Simulation summary

Formula	Symmetry	System	Functional	Result
Li7TaO6	R3	-	DD-RSH-CAM	calculated maximum gap around the Fermi energy 7.782 eV; calculated energy of the lowest unoccupied state relative to the highest occupied state 7.782 eV
Mg2C3	P21/c	F substituting for C (2-fold site), 1 in 18	HSE06 hybrid DFT	calculated maximum gap around the Fermi energy 1.105 eV; calculated energy of the lowest unoccupied state relative to the highest occupied state 1.105 eV; total spin magnetic moment of the cell 1 Bohr magnetons; highest spin moment of any atom 0.259 Bohr magnetons
wurtzite ZnTe	P6₃mc, hexagonal	point defect Nb_Zn, 1 out of 18	TASK	total spin magnetic moment of the cell 3 Bohr magnetons; highest spin moment of any atom 2.006 Bohr magnetons
intermetallic NbRhPtZn	I4̄m2, tetragonal	-	WC	DOS near EF (about ±0.4 eV) 0.507 states/eV per atom
intermetallic CaPd₂Sn	P6₃/mmc, hexagonal	(101̄0) slab, 7.9 Å thin film	r2SCAN+D3(BJ)-ATM	calculated bandgap energy 0.00 eV
SrMg2InGe	I4mm	neutral Sr vacancy, 25-atom cell	r2SCAN meta-GGA	average displacement of first-nearest-neighbor atoms away from the defect site -0.027 angstrom; maximum host-atom displacement 0.103 angstrom
intermetallic Ti₅Mn₄Cu	P4/mmm, tetragonal	-	DFT (PBEsol)	DOS near EF (about ±0.2 eV) 0.981 states/eV per atom; electron spin polarization in an energy window around EF -20.61 %; highest spin moment of any atom 0.776 Bohr magnetons
intermetallic HfV₈W₃	P3m1, trigonal	-	DFT (PBEsol)	DOS near EF (about ±0.4 eV) 0.723 states/eV per atom
Ca₂RhN₂ (calcium rhodium nitride)	I4/mmm, tetragonal	(001) slab, 6.1 Å thin film	HSE06 hybrid DFT	E_vac − EF 2.32 eV
Li₂TlAsS₄	I4̄2m, tetragonal	(100) slab, 13.2 Å thin film	HSE12+SOC	calculated lowest direct band-gap energy E_dir 2.835 eV
LiSnS₂ (lithium tin sulfide)	R3̄m, rhombohedral	-	rev-vdW-DF2	DOS near EF (about ±0.4 eV) 0.356 states/eV per atom
TaO₂ (tantalum oxide)	I4₁/a, tetragonal	(110) slab, 6.8 Å thin film	r2SCAN meta-GGA	VBM depth below vacuum 4.37 eV
NiWO₄ (nickel tungsten oxide)	P2₁/c, monoclinic	(001) slab, 5.0 Å thin film	HSE06 hybrid DFT	electron affinity 4.20 eV
ZrTi5C6	P-3m1	B substituting for C (site 1 of 3), 1 in 24	r2SCAN meta-GGA	lattice constant a 3.117 angstrom; c-axis length 15.23 angstrom; average nearest-neighbor distance at the 6-coordinate dopant site 2.276 angstrom; change in average atomic volume 0.446 %
Ca3ZnAl3Ge2	P-62m	neutral Al-on-Ge antisite, 27-atom cell, from the pure elements	r2SCAN meta-GGA	energy of formation 1.10 eV
PtB	R-3m	Cl substituting for B, 1 in 14	r2SCAN+SOC	substitution energy 3.74 eV